Computed values

Formula	Symmetry	System	Method	Remark	Result
amorphous Si2N2O with 1.7 NH2, 3.4 OH and 3.4 NH per nm²	-	reaction N-H* + Si2H6 → N-SiH2(SiH3)* + H2, 1.18 nm² cell	r2SCAN+rVV10	its edge-sharing tetrahedra may be unusually reactive; one patch of a glass that a learned potential made; the slab has a lower form	length of the new Si-N bond in the product 1.73 Å
clean (110) surface of W	-	reaction AlMe3 → AlMe2* + Me* (dissociative adsorption), surface cell area 1.13 nm²	rev-vdW-DF2//r2SCAN+rVV10	not checked against measurements	adsorption energy of the reactant before it reacts (negative values mean binding) -1.84 eV; reaction energy ΔE, separated reactants → product -2.48 eV
Cl impurity at the coincidence-matched Rh(111)/Ta(110) (bcc) heterointerface	-	0.75 nm² of interface per solute atom, supercell with 6:5 surface cells, rotation angle 19.5°, in-plane strains in Ta of -0.4% and -2.4%	PBEsol	the same calculation in r2SCAN missed its lab check; an idealized interface, with no sites tried inside the Ta; the conductor would break within itself first	Rice-Wang ΔW_sep per solute, solute retained on the cleaved Ta surface (< 0 embrittling) -5.06 eV
bixbyite In₂O₃	Ia3̄, cubic	Si–O defect pair (Si_In–Oᵢ), q = +1, 6-fold coordinated In site, host In–O bond lengths 2.13–2.23 Å	r2SCAN	-	net Bader charge of one oxygen atom located 0.9 Å from the centre of the defect -0.83 e; net Bader charge of one oxygen atom located 1.9 Å from the centre of the defect -1.42 e; net Bader charge of one oxygen atom located 2.0 Å from the centre of the defect -1.47 e; net Bader charge of one oxygen atom located 2.1 Å from the centre of the defect -0.71 e; net Bader charge of one oxygen atom located 2.2 Å from the centre of the defect -1.38 e; q_Bader(O) for one atom 2.5 Å from the defect center (lower of 2 distinct values at this distance) -1.47 e
a-GaZnO (Ga:Zn = 1:5)	-	Zn atom (with a share of the trapped electrons; neighbours O at 1.95, 2.08 and 2.09 Å; nearest metal Zn at 2.49 Å; 1.3 Å from the defect) at an O vacancy (charge 0; the missing O was bonded to 1 Ga and 3 Zn; nearest metals Zn at 1.3 Å, Zn at 1.6 Å, Zn at 1.8 Å, Ga at 2.3 Å and Zn at 3.3 Å)	r2SCAN	such values missed their lab check; a learned potential made the glass	C_Q(⁶⁷Zn) -21.8 MHz; quadrupolar asymmetry 0.51
the reaction SiHF3* → SiF3* + H* on Si-terminated C49-TiSi2(021) (axes a < c < b)	-	-	harmonic transition-state theory on RPBE//rev-vdW-DF2	the saddle is mainly another motion than the bond's breaking	log10(k_f/s⁻¹) at 200 °C 6.4; log10(k_f/s⁻¹) at 300 °C 7.3; log10(k_f/s⁻¹) at 400 °C 7.9; log₁₀(k_−1/s⁻¹), reverse step, per site with θ = 1 for each reacting adsorbate, T = 300 °C 4.1; log10 of the reactive uptake coefficient per gas-surface collision at T = 300 °C -8.6
a-InGaZnO₄ with a surface OH coverage of 6.9 per nm²	-	reaction [C4H9S]* + Hf(NMe2)4 → NMe2* + [C4H9S]Hf(NMe2)3 (Hf(NMe2)4 = tetrakis(dimethylamido)hafnium) at a full inhibitor layer of butanethiol (bound by BuSH + OH* → C4H9S* + H2O; 5.2 per nm²), less one molecule per cell,, supercell area 1.16 nm², p_gas = 10 Pa	transition-state theory on optB88-vdW//r2SCAN+rVV10	not checked against measurements; from a constrained structure, not a true saddle; one patch of a glass that a learned potential made; the slab has a lower form; with estimated vibrations	lg(k/s⁻¹) for the reaction starting from the adsorbed state, 250 °C -5.8
a-InZnO (In:Zn = 5:1)	-	O atom (bonded to 3 In; 2.40 Å from the defect) at interstitial H (charge -1; as a hydroxyl; nearest metals Zn at 2.1 Å, In at 2.5 Å, In at 2.5 Å, In at 2.6 Å and In at 3.2 Å)	LAK on r2SCAN geometries	such values missed their lab check; a learned potential made the glass; it may ionize in a larger cell; metals trap two of the electrons, and in HSE06 such forms are almost never as stable as charge +1	oxygen-17 quadrupolar coupling C_Q 5.36 MHz